clean m-ZrO$_2$($\bar{1}$11), O atom (bonded to O, and to O of the surface) of intact adsorbed O3, θ = 0.75 nm⁻²; r2SCAN on r2SCAN+rVV10 geometries; ground-state Bader charge of O: 0.00 e
monoclinic HfO2 in P21/c, Lu on Hf's site next to a vacancy of O, charge -1, on the O site with 4 Hf at 2.14 to 2.25 Å; r2SCAN (remark: the vacancy's electrons may be shared out unevenly); Bader charge of one O atom 2.2 Å from the defect center: -1.38 e; Bader charge of one O atom 2.3 Å from the defect center: -1.37 e; Bader charge of one O atom 2.4 Å from the defect center: -1.31 e; Bader charge of one Hf atom 2.6 Å from the defect center: 1.97 e; Bader charge of one Hf atom 2.8 Å from the defect center: 2.38 e; Bader charge of one O atom 2.8 Å from the defect center: -1.31 e